Task: estimate the LAK on r2SCAN geometries result for an In atom (with a share of the trapped electrons; neighbours O at 2.04, 2.19, 2.32 and 2.40 Å; nearest metal In at 2.90 Å; 5.04 Å from the defect) at an O vacancy holding one H (charge -1; as H on metal; the missing O was bonded to 3 In; nearest metals In at 2.0 Å, In at 2.2 Å, In at 2.3 Å, Ga at 3.2 Å and Zn at 3.6 Å) in amorphous InGaZnO4 with a low mass density of 4.75 g cm⁻³ (remark: such values missed their lab check, which had only other elements; a learned potential made the glass; it may ionize in a larger cell; metals trap two of the electrons, and in HSE06 such forms are almost never as stable as charge +1).
Answer: ¹¹⁵In NQCC (C_Q) -383 MHz and quadrupole asymmetry parameter η 0.67

Task: estimate the DFT (r2SCAN) result for an In atom (bonded to 6 O; 3.47 Å from the defect) at interstitial H (charge -1; as H on metal; nearest metals Ga at 1.7 Å, In at 1.7 Å, Ga at 2.6 Å, In at 2.9 Å and In at 3.4 Å) in amorphous ternary oxide containing indium and gallium in a mole ratio of 3 to 1 (remark: such values missed their lab check, which had only other elements; a learned potential made the glass; usually not the lowest form at this charge; includes a lasting rearrangement of the glass; the sign means little, as η is near 1).
Answer: ¹¹⁵In NQCC (C_Q) 225 MHz and quadrupole asymmetry parameter η 0.98

Q: What does LAK on r2SCAN geometries give for an In atom (bonded to 5 O; 2.89 Å from the defect) at interstitial H (charge +1; as a hydroxyl; nearest metals Zn at 2.3 Å, In at 2.6 Å, In at 2.7 Å, In at 2.8 Å and In at 2.9 Å) in amorphous In-Ga-Zn oxide (In:Ga:Zn = 5:1:3) (remark: such values missed their lab check, which had only other elements; a learned potential made the glass)?
A: The ¹¹⁵In NQCC (C_Q) is -189 MHz.

Task: estimate the DFT (r2SCAN) result for an In atom (bonded to 6 O; 3.98 Å from the defect) at interstitial H (charge -1; as a hydroxyl; nearest metals In at 2.6 Å, In at 2.6 Å, In at 2.8 Å, In at 2.9 Å and In at 3.0 Å) in amorphous In-Ga-Zn oxide (In:Ga:Zn = 10:1:1) (remark: such values missed their lab check, which had only other elements; a learned potential made the glass; it may ionize in a larger cell; metals trap two of the electrons, and in HSE06 such forms are almost never as stable as charge +1; includes a lasting rearrangement of the glass).
Answer: ¹¹⁵In NQCC (C_Q) -114 MHz and quadrupole asymmetry parameter η 0.50

Task: estimate the HSE06 on r2SCAN geometries result for an In atom (bonded to 5 O; to 6 O without the defect; 2.54 Å from the defect) at an O vacancy (charge 0; the missing O was bonded to 3 In and 1 Zn; nearest metals In at 1.8 Å, Zn at 1.8 Å, In at 2.5 Å, In at 3.1 Å and Zn at 3.6 Å) in a-In–Ga–Zn–O with cation ratio In:Ga:Zn = 4:2:3 (remark: such values missed their lab check, which had only other elements; a learned potential made the glass).
Answer: ¹¹⁵In NQCC (C_Q) -167 MHz

Q: What does LAK on r2SCAN geometries give for an In atom (neighbours O at 2.13, 2.13, 2.13, 2.15 and 2.21 Å; nearest metal In at 3.16 Å; 2.47 Å from the defect) at an O vacancy (charge +2; the missing O was bonded to 3 In; nearest metals In at 2.5 Å, In at 2.9 Å, In at 3.2 Å, In at 3.6 Å and In at 3.8 Å) in amorphous form of In2O3 (remark: such values missed their lab check, which had only other elements; a learned potential made the glass; includes a lasting rearrangement of the glass)?
A: The ¹¹⁵In NQCC (C_Q) is 277 MHz and the quadrupole asymmetry parameter η is 0.34.

Q: What does DFT (r2SCAN) give for an In atom (bonded to 5 O; to 6 O without the defect; 3.41 Å from the defect) at an O vacancy holding one H (charge -1; as H on metal; the missing O was bonded to 2 In and 1 Ga; nearest metals In at 1.9 Å, Ga at 2.1 Å, In at 2.3 Å, Zn at 2.7 Å and Zn at 3.2 Å) in a-In–Ga–Zn–O with cation ratio In:Ga:Zn = 2:1:1 (remark: such values missed their lab check, which had only other elements; a learned potential made the glass; it may ionize in a larger cell; metals trap two of the electrons, and in HSE06 such forms are almost never as stable as charge +1)?
A: The ¹¹⁵In NQCC (C_Q) is -268 MHz and the quadrupole asymmetry parameter η is 0.10.

Task: estimate the DFT (r2SCAN) result for an In atom (bonded to 4 O; 3.40 Å from the defect) at an O vacancy holding two H (charge 0; as two H on metals; the missing O was bonded to 4 In and 1 Zn; nearest metals Zn at 1.7 Å, In at 2.4 Å, In at 2.6 Å, In at 2.7 Å and In at 2.7 Å) in amorphous In-Zn oxide (In:Zn = 5:1) (remark: such values missed their lab check, which had only other elements; a learned potential made the glass).
Answer: ¹¹⁵In NQCC (C_Q) 318 MHz and quadrupole asymmetry parameter η 0.74

Task: estimate the HSE06 on r2SCAN geometries result for an In atom (bonded to 6 O at 2.10 to 2.31 Å) in amorphous ternary oxide containing indium and zinc in a mole ratio of 1 to 1 (defect-free, quenched sample 4) (remark: such values missed their lab check, which had only other elements; a learned potential made the glass).
Answer: ¹¹⁵In NQCC (C_Q) 271 MHz

Task: estimate the HSE06 on r2SCAN geometries result for an In atom (bonded to 6 O at 2.09 to 2.21 Å) in a-In–Ga–Zn–O with cation ratio In:Ga:Zn = 3:2:1 (defect-free, quenched sample 1) (remark: such values missed their lab check, which had only other elements; a learned potential made the glass; the sign means little, as η is near 1).
Answer: ¹¹⁵In NQCC (C_Q) -91 MHz

Task: estimate the LAK on r2SCAN geometries result for an In atom (neighbours O at 2.05, 2.09, 2.16, 2.22 and 2.23 Å; nearest metal In at 3.29 Å; 1.92 Å from the defect) at an O vacancy (charge +2; the missing O was bonded to 3 In; nearest metals In at 1.9 Å, In at 2.3 Å, In at 2.4 Å, In at 3.1 Å and Ga at 3.2 Å) in amorphous ternary oxide containing indium and gallium in a mole ratio of 1 to 1 (remark: such values missed their lab check, which had only other elements; a learned potential made the glass).
Answer: ¹¹⁵In NQCC (C_Q) 96 MHz and quadrupole asymmetry parameter η 0.78

Task: estimate the HSE06 on r2SCAN geometries result for an In atom (bonded to 6 O; 3.58 Å from the defect) at an O vacancy holding two H (charge 0; as two H on metals; the missing O was bonded to 1 Ga and 3 Zn; nearest metals Zn at 1.7 Å, Zn at 1.9 Å, Zn at 1.9 Å, Ga at 2.4 Å and In at 3.5 Å) in a-In–Ga–Zn–O with cation ratio In:Ga:Zn = 1:2:1 (remark: such values missed their lab check, which had only other elements; a learned potential made the glass; includes a lasting rearrangement of the glass; the sign means little, as η is near 1).
Answer: ¹¹⁵In NQCC (C_Q) 217 MHz